Calculated properties

Compound  Space group  System  Theory  Remark  Result
Ga2Te5  No. 87  Ir-on-Te substitution (3-fold site), 1 in 20  r2SCAN  -  average distance from the impurity site to the 2 nearest atoms 2.455 Å; change in cell volume per atom -5.339 %
PNO  No. 9  F-on-O substitution, 1 in 12  r2SCAN  doubtful: the result may have an error that comes from the set-up or the analysis  average distance from the impurity site to the 2 nearest atoms 1.957 Å
PdZnF4  I-4  Br substituting for F, 1 in 16  PBEsol  -  average distance from the impurity site to the 2 nearest atoms 2.354 Å; change in cell volume per atom 7.594 %
cubic double perovskite TaAlSr2O6  -  As-on-O substitution, 1 in 24  r2SCAN  -  average distance from the impurity site to the 2 nearest atoms 2.370 Å; change in cell volume per atom 6.926 %
In6Ni  No. 123  Pb-on-In substitution (site 3 of 3), 1 in 24  r2SCAN  -  average distance from the impurity site to the 2 nearest atoms 2.779 Å
TeS  No. 19  I-on-Te substitution (site 2 of 2), 1 in 16  r2SCAN+D3(BJ)  -  average distance from the impurity site to the 2 nearest atoms 3.080 Å; change in cell volume per atom -2.974 %
GaIrBa2N  No. 123  O-on-N substitution, 12.5% O  r2SCAN  -  average distance from the impurity site to the 2 nearest atoms 1.975 Å
AuYBa2O6  No. 225  Se-on-O substitution, 1 in 24  r2SCAN  -  average distance from the impurity site to the 2 nearest atoms 2.426 Å; change in cell volume per atom 3.994 %
KB2TaO6  No. 31  P-on-O substitution (site 2 of 4), 1 in 24  r2SCAN  -  average distance from the impurity site to the 2 nearest atoms 2.559 Å; change in cell volume per atom 3.478 %
Nb4BSi  No. 124  W-on-Nb substitution, 1 in 16  r2SCAN  doubtful: the cells may differ in a second way, such as a distortion that only some of them made, so their differences needn't come from the stated change  average distance from the impurity site to the 2 nearest atoms 2.341 Å
SnTiBa2O6  No. 225  Se-on-O substitution, 1 in 24  r2SCAN  doubtful  average distance from the impurity site to the 2 nearest atoms 2.398 Å; change in cell volume per atom 5.736 %
SiSTe  No. 2  Pb-on-Si substitution, 1 in 12  rev-vdW-DF2  -  average distance from the impurity site to the 2 nearest atoms 2.791 Å; change in cell volume per atom 1.631 %
AsS  No. 19  Cl-on-S substitution (site 1 of 2), 1 in 16  r2SCAN+D3(BJ)  -  average distance from the impurity site to the 2 nearest atoms 2.777 Å; change in cell volume per atom 0.672 %
Sn6SiO8  No. 216  Mn-on-Sn substitution, 16.7% Mn  HSE06  -  average distance from the impurity site to the 2 nearest atoms 1.982 Å; change in cell volume per atom -5.251 %
cubic perovskite SnBaO3  -  S-on-O substitution, 4.17% S  HSE06  -  average distance from the impurity site to the 2 nearest atoms 2.311 Å; change in cell volume per atom 3.261 %
elpasolite-type FeLiK2F6  No. 225  Cl-on-F substitution, 1 in 24  HSE06  -  average distance from the impurity site to the 2 nearest atoms 2.398 Å; change in cell volume per atom 5.571 %
Ca4Al6O13  I-43m  S substituting for O (3-fold site), 7.69% S  PBEsol  -  average distance from the impurity site to the 2 nearest atoms 2.213 Å; change in cell volume per atom 3.768 %
KHSeO3  No. 2  Cl-on-O substitution (next to 1 H and 1 Se), 1 in 12  HSE06  -  average distance from the impurity site to the 2 nearest atoms 2.582 Å; change in cell volume per atom 22.31 %
LiNiH3  Pm-3m  O substituting for H, 1 in 24  PBEsol  -  average distance from the impurity site to the 2 nearest atoms 1.829 Å; change in cell volume per atom 2.476 %
cubic perovskite SrCsF3  -  Cl-on-F substitution, 1 in 21  HSE06  -  average distance from the impurity site to the 2 nearest atoms 2.826 Å; change in cell volume per atom 2.876 %
AsOF  No. 4  Se-on-O substitution, 25% Se  rVV10  -  average distance from the impurity site to the 2 nearest atoms 2.475 Å; change in cell volume per atom 11.73 %
FrAsTeO6  P312  F substituting for O, 1 in 18  HSE06  doubtful: the result may have an error that comes from the set-up or the analysis  average distance from the impurity site to the 2 nearest atoms 2.153 Å
Cs3Li3As2  R-3m  Pb substituting for Li, 1 in 12  PBEsol  -  average distance from the impurity site to the 2 nearest atoms 2.776 Å; change in cell volume per atom 2.724 %
chalcopyrite MgSiP2  I-42d  Br substituting for P, 1 in 32  r2SCAN  doubtful: a label or description may not fit the structure that was computed  average distance from the impurity site to the 2 nearest atoms 2.684 Å
HgCuSeBr  No. 51  Al-on-Hg substitution (site 2 of 2), 1 in 8  r2SCAN  -  average distance from the impurity site to the 2 nearest atoms 2.367 Å; change in cell volume per atom 0.141 %
β-cristobalite SiO2  I-42d  Ge substituting for O, 1 in 16  HSE06  -  average distance from the impurity site to the 2 nearest atoms 2.413 Å; change in cell volume per atom 3.446 %
cubic pyrochlore Nb2Ca2O7  -  Na-on-Ca substitution, 1 in 8  r2SCAN  doubtful  average distance from the impurity site to the 2 nearest atoms 2.352 Å
Y2C3N6  No. 12  Al-on-C substitution (site 1 of 2), 1 in 9  HSE06  doubtful: the cells may differ in a second way, such as a distortion that only some of them made, so their differences needn't come from the stated change  average distance from the impurity site to the 2 nearest atoms 1.802 Å
η-UO3  -  W-on-U substitution, 1 in 8  PBEsol  doubtful  average distance from the impurity site to the 2 nearest atoms 1.819 Å
TiNa2TeO6  No. 146  F-on-O substitution (site 2 of 2), 1 in 18  HSE06  doubtful: the result may have an error that comes from the set-up or the analysis  average distance from the impurity site to the 2 nearest atoms 2.129 Å
Bi2ZnBa2  No. 15  S-on-Bi substitution, 1 in 12  r2SCAN  doubtful: the result may have an error that comes from the set-up or the analysis  average distance from the impurity site to the 2 nearest atoms 2.923 Å
WLiF6  No. 225  Cl-on-F substitution, 1 in 24  PBEsol  -  average distance from the impurity site to the 2 nearest atoms 2.400 Å; change in cell volume per atom 2.574 %